When Hg$_7$CdInGa$_{15}$O$_{32}$ (R3m) is calculated with derived from HSE06 and from an estimate of the branch point (r2SCAN+rVV10), the shifted height of the branch point above the conduction-band bottom is 0.82 eV.
When ZnIn2SnN4 (Pmn21) is calculated with derived from HSE06 and from an estimate of the branch point (r2SCAN), the shifted height of the branch point above the conduction-band bottom is 0.69 eV.